Computed values

crystal, space group, functional, result
SrIn2Se4, Cccm, r2SCAN+rVV10, volume 29.0 Å^3/atom
Cs2GeTeO6, P-31c, r2SCAN+rVV10, volumetric mass density 4.90 g/cm3; cohesive energy 4.16 eV atom⁻¹